Simulation summary

r²SCAN run on NaOsO4 (I41/a, No. 88) finished: energy above the convex hull = 0.0 meV atom⁻¹, cohesive energy Ec = 4.78 eV per atom, density ρ = 5.64 g/cm3, heat of formation with spin-orbit effects included = -1.349 eV per atom
HSE06 run on MgFe3Cr2V(PO4)6 (P1, No. 1) finished: computed direct band gap = 1.76 eV
r²SCAN run on Sr2CaRh4Sn3 (P-4m2) finished: ωp = 2.93 eV, Fermi-surface rms average of vF = 4.02 ×10⁵ m/s, ρ·λ = 23.7 ×10⁻¹⁶ Ω m², smallest principal plasma frequency = 2.75 eV, max. plasma freq. = 3.01 eV, resistivity scaling figure of merit ρλ for the best axis = 21.8 ×10⁻¹⁶ Ω m²
r²SCAN run on CeCoSiN (P4/nmm) finished: net magnetization = 0.0 μB/atom
r2SCAN+rVV10 run on Fr2PuTe3 (C2/m, No. 12) finished: average Bader charge of Fr = 0.76 e, average Bader charge of Pu = 1.65 e, average Bader charge of Te = -1.05 e
r²SCAN run on ScZr4Pt5Sn5 (R3m, No. 160) finished: DOS(EF) (with SOC) = 0.26 per eV per atom
r²SCAN run on Cr5Se6S2 (P-3m1, No. 164) finished: μ_Se = -0.12 Bohr magnetons, μ_S = -0.10 Bohr magnetons
r²SCAN run on HfNi4Al8 (I4/mmm, No. 139) finished: average Bader charge of Hf = 1.35 e, average Bader charge of Ni = -2.51 e, average Bader charge of Al = 1.08 e
r²SCAN run on SrCoSn3 (I4mm, No. 107) finished: stiffness matrix element C11 = 105 GPa, stiffness matrix element C12 = 45.4 GPa, stiffness matrix element C13 = 50.4 GPa, stiffness matrix element C33 = 107 GPa, stiffness matrix element C44 = 25.5 GPa, stiffness matrix element C66 = 38.8 GPa
r²SCAN run on AgIrS2 (R-3m) finished: bulk modulus = 109 GPa
r²SCAN run on Y3CmZr4O14 (R-3m, No. 166) finished: electron effective mass m* = 0.74 m₀
r²SCAN run on KRu2P2 (I4/mmm) finished: g(EF) = 0.43 per eV per atom
r²SCAN run on Sc6Ir7Ga16 (Fm-3m) finished: shortest Ir–Ga distance = 2.54 Å, shortest Sc–Ga distance = 2.81 Å
r²SCAN run on ZnGa8Al2 (C2/m, No. 12) finished: average Bader charge of Zn = -0.04 e, average Bader charge of Ga = -0.19 e, average Bader charge of Al = 0.80 e
r²SCAN run on BaCa2LaPt (P4/mmm, No. 123) finished: ⟨V_Bader⟩(Ba) = 44.2 Å^3, ⟨V_Bader⟩(Ca) = 21.1 Å^3, ⟨V_Bader⟩(La) = 50.2 Å^3, ⟨V_Bader⟩(Pt) = 58.2 Å^3
r²SCAN run on In5Pb3 (P4/mmm, No. 123) finished: ωp = 8.11 eV, Fermi-surface rms average of vF = 12.2 ×10⁵ m/s, ρ·λ = 9.64 ×10⁻¹⁶ Ω m², smallest principal plasma frequency = 7.65 eV, max. plasma freq. = 8.33 eV, resistivity scaling figure of merit ρλ for the best axis = 8.94 ×10⁻¹⁶ Ω m²
r²SCAN run on CaRh2Ge (P63/mmc, No. 194) finished: computed bandgap = 0.0 eV
r²SCAN run on Cr4AlB6 (Cmmm, No. 65) finished: zz component of the Al electric-field-gradient tensor in its principal axis system = -1.10 ×10²¹ V/m², EFG asymmetry (Al) = 0.23, magnitude of the Al quadrupole coupling constant = 3.88 MHz, highest Al NQR frequency = 1.15 MHz
r2SCAN+rVV10 run on C11H18CdO10 (P-1) finished: number of electrons in occupied 2p states per O atom = 4.8, VBM-referenced center of mass of the occupied O 2p partial DOS = -4.43 eV
r²SCAN run on cubic perovskite RbHgF3 finished: stiffness matrix element C11 = 103 GPa, stiffness matrix element C12 = 39.4 GPa, stiffness matrix element C44 = 9.9 GPa
r²SCAN run on Ca2NiAl3 (P63/mmc, No. 194) finished: number of electrons in occupied 3d states per Ni atom = 8.9, nickel 3d band centre (filled states only, Fermi level at zero) = -1.79 eV, number of electrons in occupied 3p states per Al atom = 2.7, aluminum 3p band centre (filled states only, Fermi level at zero) = -2.58 eV
r²SCAN run on Ca2Pt4Ga3Sb (P-4m2, No. 115) finished: g(EF) = 0.48 per eV per atom
r2SCAN+rVV10 run on Ba2Bi3 (Immm) finished: DOS(EF) (with SOC) = 0.45 per eV per atom
HSE06 run on NaAg2UCl8 (P-1, No. 2) finished: computed bandgap = 1.9 eV
r²SCAN run on Zr2AuO (Cmcm, No. 63) finished: number of electrons in occupied 4d states per Zr atom = 2.9, zirconium 4d band centre (filled states only, Fermi level at zero) = -2.84 eV, number of electrons in occupied 5d states per Au atom = 9.5, gold 5d band centre (filled states only, Fermi level at zero) = -5.33 eV, number of electrons in occupied 2p states per O atom = 4.8, oxygen 2p band centre (filled states only, Fermi level at zero) = -7.40 eV
r²SCAN run on Ca3IrGe3 (Cmcm, No. 63) finished: volume per atom = 22 Å^3/atom
r²SCAN run on Ba2AuGa3Sn4 (P-4m2, No. 115) (remark: metallic, and in good metals electrons carry most of the heat) finished: bulk-to-shear modulus ratio = 2.65, speed of longitudinal sound waves = 3.26 km s⁻¹, vt = 1.63 km s⁻¹, average elastic wave velocity vm = 1.83 km s⁻¹, θD = 182 K, minimum lattice thermal conductivity = 0.40 W/(m K)
r²SCAN run on Ti3CrIr2 (P4/mmm, No. 123) finished: real permittivity ε′ at 633 nm = 6.9, ε2 at 633 nm = 28
r²SCAN run on LuAg2 (I4/mmm) finished: interband ε2 at 0.5 eV = 14, interband ε2 at 0.75 eV = 11, interband ε2 at 1 eV = 11, interband ε2 at 1.25 eV = 20, interband ε2 at 1.5 eV = 17, interband ε2 at 2 eV = 12
r2SCAN+rVV10 run on CdSnBi2 (I-42d) finished: average Bader charge of Cd = 0.26 e, average Bader charge of Sn = 0.26 e, average Bader charge of Bi = -0.26 e
HSE06 run on PbB2O3F2 (P31m, No. 157) finished: computed bandgap = 6.7 eV
r²SCAN run on Sr6(Te2O6)(TeO3)2Br4 (C2/m, No. 12) finished: number of electrons in occupied 2p states per O atom = 5.1, VBM-referenced center of mass of the occupied O 2p partial DOS = -2.16 eV